formula	symmetry	functional	result
Mo1 O3 Y1	Pnma	r2SCAN+U, with HSE06's ε∞	highest vibration at Γ, with the longitudinal shift 688 cm⁻¹; static birefringence 0.9
Al1 O5 Ti2	Cmc2_1	r2SCAN+U, with HSE06's ε∞	highest vibration at Γ, with the longitudinal shift 900 cm⁻¹
Gd6 O12 W1	R-3	r2SCAN, with HSE06's ε∞	highest vibration at Γ, with the longitudinal shift 784 cm⁻¹; largest principal refractive index 2.05
Ca1 Mn1 O2	R-3m	r2SCAN, with HSE06's ε∞	highest vibration at Γ, with the longitudinal shift 575 cm⁻¹
As2 Fe3 Li5 O10	P1	r2SCAN+U, with HSE06's ε∞	highest vibration at Γ, with the longitudinal shift 741 cm⁻¹; static birefringence 0.907
Li4 Mo3 O8	C2	r2SCAN+U, with HSE06's ε∞	highest vibration at Γ, with the longitudinal shift 773 cm⁻¹; largest principal refractive index 2.49
CuHgMn2O6	C2/m	r2SCAN+U, with HSE06's ε∞	highest vibration at Γ, with the longitudinal shift 717 cm⁻¹; static birefringence 1.03
rhodonite (MnSiO3)	-	r2SCAN+U, with HSE06's ε∞	highest vibration at Γ, with the longitudinal shift 1152 cm⁻¹; polar coupling factor 1/ε∞ − 1/ε0 0.223
Eu1 Lu2 O4	Pnma	r2SCAN, with HSE06's ε∞	highest vibration at Γ, with the longitudinal shift 619 cm⁻¹
Cr8 Fe3 Mg1 O16	P-4m2	r2SCAN+U, with HSE06's ε∞	highest vibration at Γ, with the longitudinal shift 718 cm⁻¹
Mn1 S4 Zn3	P3m1	r2SCAN+rVV10, with HSE06's ε∞	highest vibration at Γ, with the longitudinal shift 354 cm⁻¹
Mn2 O5 Sr2	Pbam	r2SCAN, with HSE06's ε∞	highest vibration at Γ, with the longitudinal shift 778 cm⁻¹; static birefringence 0.203
Cu1 O6 V2	P-1	r2SCAN, with HSE06's ε∞	highest vibration at Γ, with the longitudinal shift 1017 cm⁻¹